Simulation summary

With r²SCAN+rVV10, we obtain for Co_3 on unpassivated Si(100) p(2×2) (buckled-dimer reconstruction) (lowest-energy structure found, unreacted with the surface) (remark: this method missed its lab check; an atom lies within the surface; the intact adatom is only metastable; rests on an intact structure that is metastable against reacting with the surface; the flat form isn't level) a per-atom dissociation energy of the supported cluster into isolated adatoms of 0.13 eV.
Calculations on a 2-atom Ru cluster on the bare GaN(10-10) surface (lowest-energy structure found, unreacted with the surface) with GGA-PBEsol (remark: the same calculation in r2SCAN+rVV10 missed its lab check; the intact adatom is only metastable) yield a per-atom dissociation energy of the supported cluster into isolated adatoms of 1.20 eV and a ΔE for detaching one adatom to infinite separation on the surface of 2.41 eV.
With HSE06+D3(BJ)//r²SCAN+rVV10, we obtain for a 4-atom Nb cluster on bare β-Si3N4(0001) (lowest form found, unreacted with the surface) (remark: the same calculation in r2SCAN+rVV10 missed its lab check; an atom lies within the surface; rests on an intact structure that is metastable against reacting with the surface; the surface is metastable, as it has a lower form) a per-atom dissociation energy of the supported cluster into isolated adatoms of -0.10 eV.